| Compound | Symmetry | Case | Theory | HSE06 energy gap Eg of the underlying band structure (overlap taken as negative) [eV] |
|---|---|---|---|---|
| β-BiI | C2/m | temperature: 600, bands: hse06, doping: 20 | r2SCAN's bands fitted to HSE06's (without spin-orbit coupling) | 1.24 |
| H1 Po1 Y1 | P-6m2 | temperature: 300, bands: hse06, doping: 19 | r2SCAN's bands fitted to HSE06's (without spin-orbit coupling) | 2.01 |